Computed values

## B-Nb2O5 in C2/c, #15, As_O center, Wyckoff position 8f, coordinated by 2 Nb at 1.94 Å on average
r²SCAN with HSE06 band edges results
remark: a lower state may be missing; an unsure finite-size correction; the host's gap is unsure; this method missed its lab check
transition level above valence band (+7/+5): 2.12 eV
transition level below conduction band (+7/+5): 1.94 eV

## InAl3As4 in P-43m, Zr on Al's site, an ordered alloy
HSE06 hybrid DFT results
remark: less sure for a partly filled d or f shell; this method missed its lab check
transition level above valence band (+1/0): 1.33 eV
transition level below conduction band (+1/0): 0.82 eV

## Ge, Ag_Ge center, lowest-energy configuration for each charge state
HSE06 hybrid DFT results
remark: the spin is unsure; one charge would lose its carrier to a band
transition level above valence band (+1/0): -0.02 eV
pressure coefficient of the transition level's height above the valence band (+1/0): 7 meV/GPa
pressure coefficient of the transition level's depth below the conduction band (+1/0): 44 meV/GPa
lab value: Ge (Fd-3m): defect level above the valence band 0.035 eV (for Ag, donor, substitutional, DLTS)

## ordered Hf0.5Zr0.5O2 in Pc, #7, Ta_Hf-La_Hf associate, atomically ordered alloy, global-minimum geometry for each charge state q
r2SCAN meta-GGA results
remark: the spin is unsure; its two charges lie on unlike sites or axes; not checked against measurements
transition level above valence band (-1/-2): 4.28 eV
pressure coefficient of the transition level's height above the valence band (-1/-2): 4 meV/GPa
pressure coefficient of the transition level's depth below the conduction band (-1/-2): 9 meV/GPa

## ferroelectric orthorhombic HfO2, H_i-Y_Hf associate, lowest-energy configuration for each charge state
DD-r²SCAN results
remark: not checked against measurements
transition level above valence band (0/-2): 4.49 eV
pressure coefficient of the transition level's height above the valence band (0/-2): 7 meV/GPa
pressure coefficient of the transition level's depth below the conduction band (0/-2): 5 meV/GPa

## monoclinic As2Se3, Pb_As center, 4e site, 3-fold Se coordination, ⟨d⟩ = 2.43 Å
r²SCAN+rVV10 with HSE06 band edges results
remark: spin-orbit coupling matters here, and is left out; this method missed its lab check
transition level above valence band (+1/-1): 0.45 eV
transition level below conduction band (+1/-1): 1.55 eV

## baddeleyite (O2Zr), Mo_i center
G0W0 from r²SCAN + r²SCAN relaxation energies results
remark: a lower state may be missing; less sure for a partly filled d or f shell; a charge may not be stable; the host's gap may be too narrow; not converged with the cell's size; not checked against measurements
transition level above valence band (-1/-2): 5.01 eV

## ordered Ga0.25Al0.75P in P-43m, #215, Mo_Ga center, ordered alloy
DD-RSH-CAM results
remark: less sure for a partly filled d or f shell
transition level above valence band (+1/0): 1.38 eV
transition level below conduction band (+1/0): 1.08 eV
transition level above valence band (0/-1): 2.00 eV
transition level below conduction band (0/-1): 0.46 eV

## OZn, C_O center, spin state with total moment 0 μB for defect charge +6 and 1 μB for defect charge +5, metastable form of the defect at charge +6
HISS results
remark: one charge is never the lowest (negative U); an unsure charge correction; this method missed its lab check
transition level above valence band (+6/+5): 1.43 eV
transition level below conduction band (+6/+5): 2.03 eV

## GaInO4Zn in P2/m, #10, F_i-Li_Zn associate, ordered cation arrangement, net magnetization 2 μB (q = 0), 1 μB (q = -1)
HISS results
remark: the same atoms are lower as another defect; this method missed its lab check
transition level above valence band (0/-1): 1.39 eV
transition level below conduction band (0/-1): 2.65 eV

## Aurivillius-phase Bi2O9SrTa2 in Cmc21, #36, Ba_Bi center
HSE06 hybrid DFT results
remark: the host's gap is unsure; not checked against measurements
transition level above valence band (+3/+2): 0.91 eV
transition level below conduction band (+3/+2): 2.84 eV
transition level above valence band (+2/-1): 1.07 eV
transition level below conduction band (+2/-1): 2.69 eV

## hexagonal La2O3, Hf_La-Al_La associate, lowest-energy configuration for each charge state
r2SCAN meta-GGA results
remark: not checked against measurements
transition level above valence band (+1/-1): 4.03 eV
pressure coefficient of the transition level's height above the valence band (+1/-1): 7 meV/GPa
pressure coefficient of the transition level's depth below the conduction band (+1/-1): -6 meV/GPa

## ordered inverse spinel O4SnZn2 in P4122, #91, Mo_Zn center, site 4a, first coordination shell 6 × O, average site–O distance 2.13 Å
DD-RSH-CAM results
remark: a lower state may be missing; less sure for a partly filled d or f shell; the host's gap may be too wide
transition level above valence band (+4/+3): 1.39 eV
transition level below conduction band (+4/+3): 3.39 eV
transition level above valence band (+3/+2): 2.21 eV
transition level below conduction band (+3/+2): 2.56 eV
transition level above valence band (+2/+1): 3.12 eV
transition level below conduction band (+2/+1): 1.66 eV

## rhombohedral AlLaO3 in R-3c, #167, Ta_La center
HSE06 hybrid DFT results
remark: spin-orbit coupling matters here, and is left out; less sure for a partly filled d or f shell; r2SCAN misplaces the host's 4f levels; the host's gap may be too narrow
transition level above valence band (+2/+1): 3.52 eV
transition level below conduction band (+2/+1): 1.96 eV
transition level above valence band (+1/0): 4.11 eV
transition level below conduction band (+1/0): 1.37 eV
transition level above valence band (0/-1): 5.22 eV
transition level below conduction band (0/-1): 0.26 eV

## 4H-SiC in P63mc, Al on Si's site next to Ge on Si's site, on the hexagonal site of Si and the hexagonal site of Si, net spin 1 μB at charge 0 and 0 μB at charge -1
HISS results
remark: the pair isn't bound at some charges; this method missed its lab check
transition level above valence band (0/-1): 0.29 eV
transition level below conduction band (0/-1): 3.39 eV

## alpha-quartz GeO2, Ni_i center
r²SCAN with HSE06 band edges results
remark: a lower state may be missing; less sure for a partly filled d or f shell; the host's gap may be too narrow
transition level above valence band (+1/0): 4.71 eV
transition level below conduction band (+1/0): 0.78 eV

## cubic O3Sc2, N_i center
HSE06 hybrid DFT results
remark: a lower state may be missing; the host's gap may be too narrow; this method missed its lab check
transition level above valence band (+3/+2): 0.89 eV
transition level below conduction band (+3/+2): 4.82 eV
transition level above valence band (0/-1): 2.89 eV
transition level below conduction band (0/-1): 2.83 eV

## GaP, Nb_Ga center, total spin moment of 2 μB in the 0 charge state and 1 μB in the -1 charge state
HISS results
remark: the spin is unsure; this method missed its lab check
transition level above valence band (0/-1): 2.49 eV
transition level below conduction band (0/-1): 0.05 eV

## CN4Si2 in Aea2, #41, Cd_Si center
r²SCAN with HSE06 band edges + a polaron self-interaction correction results
remark: the host's gap may be too narrow
transition level above valence band (-1/-2): 2.29 eV
transition level below conduction band (-1/-2): 3.48 eV

## zircon-type HfO4Si, Ta_i center
HSE06 hybrid DFT results
remark: a lower state may be missing; spin-orbit coupling matters here, and is left out; less sure for a partly filled d or f shell; the host's gap may be too narrow; this method missed its lab check
transition level above valence band (+4/+3): 2.85 eV
transition level below conduction band (+4/+3): 4.39 eV
transition level above valence band (+3/+2): 3.82 eV
transition level below conduction band (+3/+2): 3.43 eV
transition level above valence band (+2/+1): 4.76 eV
transition level below conduction band (+2/+1): 2.48 eV

## Ga_Sn–V_S complex in free-standing monolayer 1T-SnS2
HSE06 hybrid DFT results
remark: such values missed their lab check
transition level above valence band (+1/0): 1.85 eV
transition level below conduction band (+1/0): 0.68 eV
transition level relative to the vacuum level (+1/0): -5.60 eV
transition level above valence band (0/-1): 2.12 eV
transition level below conduction band (0/-1): 0.40 eV
transition level relative to the vacuum level (0/-1): -5.32 eV

## single Ti atom inserted into an amorphous SiN:H network with 20 at.% H, averaged over the lowest-energy site in each cell
r²SCAN+rVV10 on r²SCAN geometries results
remark: not checked against measurements; the glass is a bond-switching model; inside a band
transition level above valence band (+4/+3): -0.54 eV

## GaN, Vac_Ga-Zn_Ga associate, total spin moment of 1 μB in the +1 charge state and 0 μB in the 0 charge state
HSE06 hybrid DFT results
remark: the same atoms are lower as another defect
transition level above valence band (+1/0): 1.10 eV
transition level below conduction band (+1/0): 2.11 eV

## 2H-MoTe2, Al_i center
r²SCAN+rVV10 with HSE06 band edges results
remark: a lower state may be missing
transition level above valence band (+1/-1): 0.62 eV
transition level below conduction band (+1/-1): 0.57 eV